Calculated properties

We ran r²SCAN on TiMn2Fe5 [I4/mmm] (-1.5% biaxial strain in the (001) plane) (remark: doubtful) and found that its average volume per atom is 13 Å3/atom. We ran PET-MAD-S 1.6 (machine-learned potential) on monoclinic Na2MgZrSeS3 [No. 6] and found that its average volume per atom is 21 Å3/atom.